Computed values

## reaction Hf(N(CH3)2)3(NH2)(Cp)* → Hf(N(CH3)2)2(NH2)(Cp)* + N(CH3)2* on Hf/N-terminated HfN(100)
rev-vdW-DF2 results
remark: this method puts whole depositions too far uphill
reaction energy (each species adsorbed separately): -0.54 eV

## gas-phase ion-pair formation e⁻ + ZrCl3(NMe2) → ZrCl2(NMe2)⁺ + Cl⁻ + e⁻
CCSD(T)//ωB97X-D3(BJ) results
remark: not checked against measurements
thermochemical threshold energy at 0 K: 8.29 eV